Nb₂CrFe₃ intermetallic [P6₃/mmc, #194] | r2SCAN (remark: doubtful) | density of states within about 0.4 eV of the Fermi level 0.955 states/eV per atom | spin polarisation near the Fermi level -1.13 % | largest spin moment on one atom 2.491 μB
Ba2LaO3 [C2/m] | r2SCAN+rVV10 | density of states within about 0.4 eV of the Fermi level 0.267 states/eV per atom
Mg₂Pd₄Pt₂B (magnesium palladium platinum boride) [I4/mmm, #139] | optB86b-vdW (remark: doubtful: it includes the strain energy of another functional's geometry) | energy of mixing from Mg2Pt6B and Mg2Pd6B in the Fm-3m structure -15.39 meV/atom
SnCd₃Se₄ (tin cadmium selenide) [I4̄2m, #121] | CAM-B3LYP | computed band gap 3.87 eV